Simulation summary

[rev-vdW-DF2] ordered W0.25Mo0.75S2 (Pmm2, No. 25), (010) biaxial strain, ε = +1%: volume = 18 Å³ per atom
[GGA-PBEsol] GaAl6N7 (R3m), -3% biaxial strain in the (0001) plane: volume = 10 Å³ per atom